MACE-MPA-0 (machine-learned potential) run on tetragonal SnCuO2 (P4mm, tetragonal) (remark: doubtful: it includes the strain energy of another functional's geometry) finished: enthalpy of formation = -0.94 eV atom⁻¹
PBE run on orthorhombic Hg2ZnTeS2 (Imm2, orthorhombic) finished: enthalpy of formation = -0.31 eV atom⁻¹
PBEsol run on orthorhombic Ta2TiC3 (Immm, orthorhombic) finished: enthalpy of formation = -0.81 eV atom⁻¹
LDA run on ZrTiSi2 (P21/m) (remark: doubtful: it includes the strain energy of another functional's geometry) finished: enthalpy of formation = -0.89 eV atom⁻¹